Computed values

We ran DFT-r2SCAN on Cd4S2SeTe in Cm (-1% biaxial strain in the (001) plane) and found that its hole effective mass (harmonic mean over directions) is 0.333 m₀, its E(ε) − E(0) is 1.371 meV per atom and its average in-plane normal stress (+ tensile, − compressive) is -0.664 GPa.
We ran WC on Ga5AlP4As2 in P3m1 and found that its hole effective mass (harmonic mean over directions) is 0.168 m₀.
We ran LDA (VWN) on HfS₄Sn in P3m1 (remark: doubtful) and found that its hole effective mass (harmonic mean over directions) is 0.887 m₀.
When NbO₆Pb₂Sb in Amm2 ((001) biaxial strain, ε = +2.4%) is calculated with DFT-PBE (remark: doubtful), the hole effective mass (harmonic mean over directions) is 1.095 m₀.
We ran SCAN on Cd2Hg2ZnTe5 in Imm2 (remark: doubtful: the gap is so narrow that the bands may be inverted) and found that its hole effective mass (harmonic mean over directions) is 0.055 m₀.
When Pt₂S₇SeSn₂ in Cm is calculated with PBE+D3(BJ), the hole effective mass (harmonic mean over directions) is 0.583 m₀.
When WMo3S8 in Imm2 (+1.5% uniaxial strain along [100]) is calculated with GFN1-xTB (tight binding) (remark: doubtful), the hole effective mass (harmonic mean over directions) is 1.230 m₀.
We ran PW91 on GeO₈Si₂Sn in P1 ((001) biaxial strain, ε = -1.2%) and found that its hole effective mass (harmonic mean over directions) is 3.052 m₀.
When cinnabar-type HgSe in P3121 is calculated with DFT-PBEsol, the hole effective mass (harmonic mean over directions) is 3.797 m₀. As measured, HgSe (zinc blende, F-43m) has a hole mass of 0.78 m_e.
When SSeSn in Cc is calculated with DFT-PBEsol (remark: doubtful), the hole effective mass (harmonic mean over directions) is 0.431 m₀.
We ran DFT-PBEsol on In2YAl3N6 in Cm and found that its hole effective mass (harmonic mean over directions) is 1.354 m₀.
When Si5GeN8 in Cc (+2.25% shear strain between [001] and [010]) is calculated with GFN1-xTB (tight binding), the hole effective mass (harmonic mean over directions) is 2.433 m₀, the E(ε) − E(0) is 1.504 meV per atom and the stress in shear is 1.841 GPa.
We ran DFT-PBE on AlBP2 in Pm and found that its hole effective mass (harmonic mean over directions) is 0.364 m₀.
We ran DFT-PBE on Ag₂O₃ in Fdd2 (uniaxially strained by -0.5% along [001]) and found that its hole effective mass (harmonic mean over directions) is 3.120 m₀.
We ran DFT-PBEsol on Al₂N₆Sc₃Y in C2/m and found that its hole effective mass (harmonic mean over directions) is 0.356 m₀, its modulus of rigidity (Hill average) is 138.9 GPa and its Young's modulus E in the Hill approximation is 339.4 GPa.
We ran DFT-PBEsol on CoI₄K₂ in P2₁/m (remark: doubtful) and found that its hole effective mass (harmonic mean over directions) is 2.875 m₀.
We ran DFT-r2SCAN on BN₂Sc in P3m1 and found that its hole effective mass (harmonic mean over directions) is 1.191 m₀.
We ran GLLB-SC on Ga4Al2P3Sb3 in P-4m2 (+2.4% uniaxial strain along [110], other dimensions held) and found that its hole effective mass (harmonic mean over directions) is 0.127 m₀.
When Al₅InN₆ in Cm (uniaxially strained by -1% along [100]) is calculated with PBEsol+D3(BJ), the hole effective mass (harmonic mean over directions) is 0.868 m₀.
When O₁₀Ta₃V in Amm2 ([001]–[100] shear strain: +3%) is calculated with DFT-r2SCAN (remark: doubtful), the hole effective mass (harmonic mean over directions) is 4.395 m₀.
When O₂Si in I4/mmm is calculated with DFT-PBEsol (remark: doubtful), the hole effective mass (harmonic mean over directions) is 1.715 m₀.
When KLiTa2O6 in R32 is calculated with DFT-PBE, the hole effective mass (harmonic mean over directions) is 2.206 m₀.
We ran DFT-PBE on GeN₄Si₂ in Pm ((001) biaxial strain, ε = +1.6%) and found that its hole effective mass (harmonic mean over directions) is 1.138 m₀, its E(ε) − E(0) is 6.902 meV per atom and its average in-plane normal stress (+ tensile, − compressive) is 6.165 GPa.
We ran DFT-PBEsol on GeO₈Si₂Zr in C2/m and found that its hole effective mass (harmonic mean over directions) is 1.489 m₀.